At the AM05 level, the InScO3(100) surface [C2/m, monoclinic] (11.5 Å film) shows an electron affinity of 4.0 eV.

When Cd (phase not stated) is measured, the mean surface energy is 0.675 J/m² (563 to 573 K). According to PW91, the fcc cadmium(111) surface (22.7 Å film) (remark: doubtful: it includes the strain energy of another functional's geometry) has an E_surf of 0.3 J m-2.

At the GGA-PBE level, Sb substituting for Pt in Cs2PtH6 [Fm-3m, cubic] (1 in 4) shows a total magnetization of the cell of 0.911 μ_B and a maximum local spin moment of 0.158 μ_B.

According to optB88-vdW, the (111) surface of YB6 [Pm-3m] (11.8 Å film) (remark: doubtful: it includes the strain energy of another functional's geometry) has an E_surf of 1.5 J m-2.